{"formula": "amorphous Hf2Si2O5N2", "case": "reaction Hf-O + NH3 → Hf-NH2 + H-O of one molecule with one Hf-O bond, at one 2.03 Å bond picked as typical, with the attacked Hf bonded to 5 O and 1 N, and the leaving O to 1 Si and 2 Hf at angles of 84° and 131° to the bond", "xc": "rev-vdW-DF2 on r2SCAN+rVV10 geometries", "remark": "barely checked against measurements; a learned potential made the glass; other bonds change too; probably about 0.2 eV too low, to judge by coupled cluster on molecules; the search is unsure in glasses with a metal; the attacked bond doesn't fully break", "transition state energy ETS (referenced to the free gas and pristine glass) [eV]": 1.92}
{"formula": "glassy Ga2O3", "case": "reaction Ga-O + H2S → Ga-SH + H-O of one molecule with one Ga-O bond, averaged over 2 representative bonds", "xc": "PBE0-D3(BJ) on r2SCAN+rVV10 geometries", "remark": "barely checked against measurements; a learned potential made the glass; probably about 0.2 eV too low, to judge by coupled cluster on molecules; the search is unsure in glasses with a metal; many such bonds gave no path; the molecule may have easier ways to react; at some sites the attacked bond doesn't fully break", "transition state energy ETS (referenced to the free gas and pristine glass) [eV]": 2.29}